r2SCAN+rVV10 gives a gain peak (mostly the bend of NH bonded to two Si; the higher in wavenumber of 2 such) in the infrared difference spectrum (after less before, reacting groups only, field normal to the surface, 20 cm-1 line width) of the step N-H* + B2H6 → N-B2H5* + H2 on (0001) surface of β-Si3N4 bearing 6.0 NH2 and 6.0 NH per square nanometer (1.5 nm² surface cell) (remark: not checked against measurements; the product may have lower forms) an infrared intensity gained (per cell, as that of one line of the same height) of 9.5 km/mol.
DFT (r2SCAN) predicts that the recoil ejection of Mo from the surface of (100)-oriented molybdenum with 10.1 × 10¹⁴ fluorine atoms/cm² added to its bare surface (kick along the outward normal to Mo, 9 Mo-Mo and 2 Mo-F bonds to the surface, 1.43 Å below the highest atom, 0.79 nm² cell at 0 K) has a mean length of its Mo-Mo bonds to the surface (before the kick) of 2.94 Å, a mean length of its Mo-F bonds to the surface (before the kick) of 2.12 Å, a Bader charge of the kicked Mo (before the kick) of 0.59 e, a mean Bader charge of the F bonded to it (before the kick) of -0.66 e and a mean Bader charge of the Mo bonded to it (before the kick) of 0.28 e.